Simulation summary

We ran r²SCAN+U on CoV5O12 (P1) and found that its volume is 13.4 Å³/atom.

We ran DFT-r2SCAN on Pt3AuO6 (Cmmm) and found that its volume is 11.8 Å³/atom.